Computed values

Compound	Space group	measured	Functional	Result
ClCuINa	P4/mmm	-	DFT-PBE	mean atomic volume 25.0 A^3/atom
Ge2Ga2S5	P-3m1	-	DFT (LDA)	heat of formation -0.53 eV atom⁻¹
ZnSnSb2	I-42d	band gap 0.4 eV (chalcopyrite, 298 K)	DFT-HSE06	calculated energy band gap 0.46 eV
PbSiGe2	P3m1	-	DFT-PBEsol	ρ_calc 6.063 g/cm3; average nearest-neighbor distance 2.495 angstrom; unit cell dimension a 4.172 angstrom; length of lattice vector c 6.916 angstrom; mean Pb-site bond distance (CN = 4) 2.638 angstrom